DFT results

1. OH-covered SiO₂ (0001) surface (α-quartz model) with 9.7 silanediol-type hydroxyls per nm², counted as OH, etch step (*O)2Si(OH)2 + COF2(g) → (*O)2SiF(OH) + COF(OH)(g) (COF2 replacing OH), surface unit cell of 1.44 nm²: ωB97M-V//r2SCAN+rVV10 (remark: r2SCAN+rVV10 missed its lab check on barriers) activation energy from the adsorbed state 1.24 eV, apparent activation barrier relative to the separated reactants 0.91 eV, reverse barrier from the adsorbed products 2.12 eV, overall barrier including desorption (largest rise from any state to a later one) 1.24 eV
2. (111) surface of silicon with one H atop every top-layer Si atom, etch step (*Si)SiF3 + HF(g) + H2O(g) → *SiH + H2O(g) + SiF4(g) (HF breaking the last Si-Si back bond, with H2O as the proton's relay; once the site has reacted with 2 HF), surface unit cell of 1.15 nm²: HSE06-D3(BJ)//r2SCAN+rVV10 with a ωB97M-V cluster correction (remark: r2SCAN+rVV10 missed its lab check on barriers; a lower path may exist) activation energy from the adsorbed state 1.31 eV, apparent activation barrier relative to the separated reactants 0.60 eV, reverse barrier from the adsorbed products 2.13 eV, overall barrier including desorption (largest rise from any state to a later one) 1.31 eV
3. Si0.5Ge0.5(100)-(2×1), with one H on each dimer atom, etch step (*Ge)Ge(OH)3 + H2O(g) → *GeH + Ge(OH)4(g) (H2O breaking the last Ge-Ge back bond; once the site has reacted with 2 H2O), 1.22 nm² cell: ωB97M-V//r2SCAN+rVV10 (remark: r2SCAN+rVV10 missed its lab check on barriers; one random arrangement of the alloy) activation energy from the adsorbed state 1.86 eV, apparent activation barrier relative to the separated reactants 1.42 eV, reverse barrier from the adsorbed products 1.71 eV
4. hydroxylated α-Al2O3(0001), with 15.3 bridging OH per nm², reaction O-H* + O-ZrCl3* → (O)2ZrCl2* + HCl (later ligand exchange; following O-H* + ZrCl4 → O-ZrCl3* + HCl; the grafted Zr is bonded to one O and two OH of the surface), 1.37 nm² cell: rev-vdW-DF2//r2SCAN+rVV10 (remark: r2SCAN+rVV10 missed its lab check on barriers; other bonds change too) activation energy Ea 1.52 eV, reverse barrier from an intermediate 0.62 eV, overall energy barrier including desorption (largest rise from any state to a later one) 1.87 eV
5. amorphous InGaZnO4 with 6.9 OH per nm², reaction O-H* + Ru(EtCp)2 → O-Ru(EtCp)* + EtCpH (Ru(EtCp)2 = bis(ethylcyclopentadienyl)ruthenium) at a full inhibitor layer of (dimethylamino)trimethylsilane (bound by SiMe3(NMe2) + H* → SiC3H9* + C2H7N; 3.4 per nm²), 1.16 nm² cell: r2SCAN+rVV10 (remark: not checked against measurements; crowded by its periodic images; from a constrained structure, not a true saddle; one patch of a glass that a learned potential made; the slab has a lower form) activation barrier from the adsorbed state 5.13 eV
6. Mo(110) with 3.6 O per nm² on its terrace, etch step *MoO2 + *O → MoO3(g) (the Mo is an adatom, and takes O from the terrace), 1.12 nm² cell: rev-vdW-DF2//r2SCAN+rVV10 (remark: not checked against measurements; a lower path may exist; its electronic state is in doubt) energy barrier 1.30 eV, reverse barrier from an intermediate 0.38 eV, overall barrier including desorption (largest rise from any state to a later one) 6.86 eV
7. amorphous Si3N4 with 4.3 NH2 and 4.3 NH per nm², reaction [C2H3O2]* + Hf(NEtMe)4 → NEtMe* + [C2H3O2]Hf(NEtMe)3 (Hf(NEtMe)4 = tetrakis(ethylmethylamido)hafnium) at a full inhibitor layer of acetic acid (bound by AcOH + NH2* → C2H3O2* + NH3; 4.3 per nm²), 1.16 nm² cell: rev-vdW-DF2//r2SCAN+rVV10 (remark: not checked against measurements; crowded by its periodic images; from a constrained structure, not a true saddle; its edge-sharing tetrahedra may be unusually reactive; one patch of a glass that a learned potential made; the slab has a lower form) activation barrier from the adsorbed state 2.76 eV
8. a-HfO₂ slab with 6.7 surface OH per nm², reaction Ru(EtCp)2 → Ru(EtCp)* + EtCp* (Ru(EtCp)2 = bis(ethylcyclopentadienyl)ruthenium), 1.19 nm² surface unit cell: optB88-vdW//r2SCAN+rVV10 (remark: r2SCAN+rVV10 missed its lab check on barriers; crowded by its periodic images; one patch of a glass that a learned potential made; the saddle may be that of another motion) activation barrier from the adsorbed state 3.15 eV
9. TiN(111) slab with F adatoms filling all the positions that would continue the N sublattice, reaction F* + SiMe3(NMe2) → NMe2* + SiMe3F (SiMe3(NMe2) = (dimethylamino)trimethylsilane), 0.93 nm² surface unit cell: optB88-vdW//r2SCAN+rVV10 (remark: r2SCAN+rVV10 missed its lab check on barriers; a higher saddle may lie on the way; a structure isn't fully relaxed) activation barrier from the adsorbed state 3.03 eV, ΔETS (vs. separated reactants) 2.38 eV
10. Au(111) with 0.9 Cl per nm² on its terrace, etch step *AuCl2 + *Cl → AuCl3(g) (the Au is an adatom, and takes Cl from the terrace), 1.16 nm² cell: RPBE//r2SCAN+rVV10 (remark: not checked against measurements; no saddle was found) energy barrier 1.81 eV
11. Ge(001)-(2×1) with all other surface sites capped by Cl, reaction Cl* + H* → HCl(g) (recombinative desorption) at the two atoms of one dimer (Ge-Cl and Ge-H), surface cell area 2.56 nm²: rev-vdW-DF2//r2SCAN+rVV10 (remark: r2SCAN+rVV10 missed its lab check on barriers) activation energy Ea 1.32 eV, reverse barrier from the adsorbed products 0.22 eV, overall energy barrier including desorption (largest rise from any state to a later one) 1.53 eV